Sc2TiRu3 [P-3m1] by DFT (LDA) (remark: doubtful: it includes the strain energy of another functional's geometry) → energy of mixing from ScRu and TiRu in the Pm-3m structure -3.020 meV/atom